DFT results

At the DFT-PBEsol level, orthorhombic Ti3RePd10Cu2 (#47) shows an average distance from Re to its 12 nearest neighbors of 2.726 Å.